Calculations on La2NiZrO6 (P21/c) with DFT (PBE) yield a calculated least direct gap of 1.77 eV.
With HSE06 hybrid DFT, we obtain for CaBaCs<sub>2</sub>Sb<sub>2</sub> (P4/nmm) a calculated least direct gap of 1.71 eV.
Calculations on MnCrO<sub>4</sub>H (Pm) with r2SCAN meta-GGA yield a calculated least direct gap of 1.07 eV.
Calculations on Mn5As2Te2 (P-3m1) with HSE06 hybrid DFT yield a calculated least direct gap of 1.72 eV.
With HSE06 hybrid DFT, we obtain for LuNd<sub>4</sub>Li<sub>5</sub>Se<sub>2</sub>S<sub>8</sub> (R-3m) (remark: 4f levels left out) a calculated least direct gap of 3.17 eV and a calculated band gap with spin-orbit coupling of 2.04 eV.
Calculations on PbSe2 (I4/mcm) with HSE06 hybrid DFT yield a calculated least direct gap of 0.73 eV.
Calculations on TlAg2PSe4 (I-42m) with HSE06 hybrid DFT yield a calculated least direct gap of 1.82 eV.
Calculations on thorium oxide difluoride (P2<sub>1</sub>/m) with HSE06 hybrid DFT yield a calculated least direct gap of 7.29 eV.